First-principles data

According to transition-state theory on r²SCAN+rVV10, HfCl4 adsorbed on a full inhibitor layer of diethyl disulfide (bound by Et2S2 → 2 C2H5S*; 2.7 per nm²), less one molecule per cell, on bare copper(111) (1.48 nm² surface unit cell, gas-phase pressure of 10 Pa) (remark: not checked against measurements; the inhibitors move aside, over an unknown barrier; the reference layer relaxed to a lower form; with estimated vibrations) has a log10 θeq of the intact molecule at 250 °C, neglecting reactions of 0.0.

According to optB88-vdW//r²SCAN+rVV10, the reaction MoOCl4 → MoOCl3* + Cl* at a full inhibitor layer of 3-hexyne (bound by hexyne → C6H9* + ½ H2; 2.8 per nm²), less one molecule per cell, on clean TiN (100) facet (surface cell area 1.78 nm²) (remark: not checked against measurements; its electronic state is in doubt) has an apparent activation energy relative to the separated reactants of -4.16 eV, an activation barrier from the adsorbed state of 0.54 eV, an inhibitor-induced shift in transition-state energy (inhibited minus uninhibited surface, each at its best site) of 0.61 eV and a reaction energy with the products still adsorbed, referenced to the separated reactants of -4.34 eV.

At the transition-state theory on optB88-vdW//r²SCAN+rVV10 level, WF6 adsorbed on a full inhibitor layer of acetic acid (bound by AcOH → C2H3O2* + ½ H2; 7.4 per nm²) on bare tungsten(110) (1.48 nm² surface unit cell, gas-phase pressure of 10 Pa) (remark: not checked against measurements; the adsorbed precursor is ionized, so this holds only at about one per cell; with estimated vibrations) shows a log10 θeq of the intact molecule at 400 °C, neglecting reactions of -4.8.

At the transition-state theory on HSE06-D3(BJ)//r²SCAN+rVV10 level, the reaction O-[C3H9Si]* + Al(iBu)3 → O-Al(iBu)2* + [C3H9Si]iBu (Al(iBu)3 = triisobutylaluminium) at a full inhibitor layer of (dimethylamino)trimethylsilane (bound by SiMe3(NMe2) + H* → SiC3H9* + C2H7N; 2.8 per nm²), less one molecule per cell, on amorphous SiO2 with 4.1 OH/nm² (1.45 nm² surface unit cell, gas-phase pressure of 10 Pa) (remark: not checked against measurements; one patch of a glass that a learned potential made; the slab has a lower form; with estimated vibrations) shows a log10 of the first-order rate constant for reaction of the adsorbed species, in s⁻¹, at 250 °C of -12.3.

At the transition-state theory on optB88-vdW//r²SCAN+rVV10 level, the reaction Hf(NMe2)4 → C8H23HfN4* + H* (by C-H scission; Hf(NMe2)4 = tetrakis(dimethylamido)hafnium) at a full inhibitor layer of (dimethylamino)trimethylsilane (bound by SiMe3(NMe2) → SiC5H14N* + ½ H2; 1.9 per nm²), less one molecule per cell, on bare iridium(111) (1.59 nm² surface unit cell, gas-phase pressure of 10 Pa) (remark: not checked against measurements; assumes that the H is carried off; with estimated vibrations) shows a log10 of the site-normalised net rate (s⁻¹) at 150 °C, parallel reactions not considered of 2.2, a log10 of the site-normalised net rate (s⁻¹) at 250 °C, parallel reactions not considered of 3.9 and a log10 of the site-normalised net rate (s⁻¹) at 350 °C, parallel reactions not considered of 4.0.

At the transition-state theory on rev-vdW-DF2//r²SCAN+rVV10 level, the reaction N-H* + HfCp(NMe2)3 → N-Hf(NMe2)3* + CpH (HfCp(NMe2)3 = (cyclopentadienyl)tris(dimethylamido)hafnium) on amorphous Si3N4 with 4.3 NH2 and 4.3 NH per nm² (1.16 nm² cell, gas at 10 Pa) (remark: this method missed its lab check on sticking probabilities; a lower, reacted state exists; crowded by its periodic images; its edge-sharing tetrahedra may be unusually reactive; one patch of a glass that a learned potential made; the slab has a lower form; with estimated vibrations) shows a log10 of the site-normalised net rate (s⁻¹) at 150 °C, parallel reactions not considered of -8.0, a log10 of the site-normalised net rate (s⁻¹) at 250 °C, parallel reactions not considered of -7.3, a log10 of the site-normalised net rate (s⁻¹) at 350 °C, parallel reactions not considered of -6.8 and a log10 of the site-normalised net rate (s⁻¹) at 450 °C, parallel reactions not considered of -6.4.

According to transition-state theory on optB88-vdW//r²SCAN+rVV10, the reaction HfCl4 → HfCl3* + Cl* at a full inhibitor layer of CF3COOH (bound by CF3COOH → C2O2F3* + ½ H2; 6.3 per nm²), less one molecule per cell, on bare ruthenium(0001) (1.57 nm² surface unit cell, gas-phase pressure of 10 Pa) (remark: not checked against measurements; from a constrained structure, not a true saddle; includes a rearrangement of the surface; the inhibitors move aside, over an unknown barrier; the top may be a constrained point on the way into the layer; with estimated vibrations) has a log10 of the reverse rate constant in s⁻¹ at 250 °C of -1.6.

According to ωB97M-V//r²SCAN+rVV10, the reaction Mo(cht)(CO)2* + H2 → MoH(CO)2(cht·H)* on Mo(cht)(CO)3-dosed a-HfO2, 6.7 OH/nm², i.e. Mo(cht)(CO)3 → Mo(cht)(CO)2* + CO (surface cell area 1.19 nm²) (remark: not checked against measurements; a barrierless path may exist; a lower path may exist; one patch of a glass that a learned potential made; the precursor's own reaction is doubtful; the reference surface relaxed to a lower form; the saddle may be that of another motion; the surface rearranged as it relaxed) has an activation barrier from the adsorbed state of 1.68 eV and an apparent activation energy relative to the separated reactants of 1.56 eV.